First-principles data

InGaZnO₄ (amorphous, quench rate = 270 K/ps), Ga atom (bonded to 4 O at 1.81 to 1.87 Å), pristine, quenched model 1 by r²SCAN (remark: such values missed their lab check; a learned potential made the glass) => quadrupole coupling C_Q of ⁷¹Ga -7.9 MHz, field-gradient asymmetry η 0.39
solid Sn(tBu)Cl3, molecular crystal, SG P21/m, 2 f.u./primitive cell by rev-vdW-DF2 => density 2.098 g/cm³, lattice constant along the unique axis 10.060 Å, lowest optical phonon wavenumber at Γ 29 cm-1
Cu (111), bare, reaction [C4H10O3P]* + MoCl5 → Cl* + [C4H10O3P]MoCl4* at a full inhibitor layer of butylphosphonic acid (bound by BuPO3H2 → PC4H10O3* + ½ H2; 5.4 per nm²), less one molecule per cell,, in-plane cell area 1.48 nm², pressure of the gas 10 Pa by transition-state theory on r2SCAN+rVV10 (remark: not checked against measurements; each molecule is taken to wait as the bound ion; from a constrained structure, not a true saddle; the adsorbed precursor is ionized, so this holds only at about one per cell; the reference layer relaxed to a lower form; the top may be a constrained point on the way into the layer; with estimated vibrations) => log10 of the prefactor of the reaction from the adsorbed state in s⁻¹ (400 °C) 12.7, log10 of the rate constant of the reaction from the adsorbed state in s⁻¹ (400 °C) 3.5
the gas-phase dissociative electron attachment e⁻ + GeMe3(OCH2CF3) → GeMe2(OCH2CF3)⁻ + CH3 by ωB97M-V//ωB97X-D3(BJ) (remark: not checked against measurements) => thermochemical threshold energy at 0 K 1.47 eV
P substitution for Mo at the (112)[11̄0] symmetric tilt GB in C11b-type MoSi₂, solute coverage of one atom per 0.82 nm² by RPBE (remark: not checked against measurements; the solute relaxes over 1 Å off that site) => segregation energy from a substitutional site in bulk MoSi2 (negative if bound) (most stable site) -2.28 eV
reaction Ir(acac)3* + H* → Ir(acac)2* + Hacac* on Ir(111), Hacac: acetylacetone (enol), acac: acetylacetonate by rev-vdW-DF2 (remark: this method puts whole depositions too far uphill) => reaction energy (each species adsorbed separately) -0.90 eV
aqueous cleavage of the Si-O bond of SiF3-OAs(OH)2 (a cluster model of arsenic-doped oxide) by water, in neat water with 3 additional explicit waters, associative route by LC-ωPBE-D3(BJ)/SMD//B3LYP-D4 (remark: this method missed its lab check) => Gibbs energy barrier at 25 °C (largest rise from the reactants or any minimum reached first) 27.9 kJ/mol, log10 of the Eyring rate per bond in s⁻¹ (25 °C, in pure water) 7.9
Si-Si scission by H2O(l) (Si model cluster: SiH₂(OH)-SiH₂F), in neat water with 3 additional explicit waters, associative route by r2SCAN-D4/SMD//B3LYP-D4 (remark: this method missed its lab check; the change with temperature is unreliable) => log10 of the Eyring rate per bond in s⁻¹ (80 °C, in pure water) -3.1, log10 of the Eyring rate per bond in s⁻¹ (160 °C, in pure water) -1.8